DFT results

## Ga6Hf10C (P-31m)
r²SCAN results
bare conduction-electron plasma energy Ep: 2.50 eV
smallest principal Drude plasma energy ħω_p: 1.97 eV
lowest volume plasmon energy Ep: 16.49 eV
absorptance averaged over the solar spectrum in the opaque limit: 48 %
daylight transmittance of a 10 nm film: 27 %
energy width ΔE of the hyperbolic window: 0.00 eV

## MgY3Ba3Se8 (R-3m)
r²SCAN+rVV10 results
bare conduction-electron plasma energy Ep: 2.26 eV
lowest volume plasmon energy Ep: 0.98 eV
width of the transparent region above the plasmon frequency: 1.98 eV
absorptance averaged over the solar spectrum in the opaque limit: 79 %
daylight transmittance of a 10 nm film: 91 %
energy width ΔE of the hyperbolic window: 0.00 eV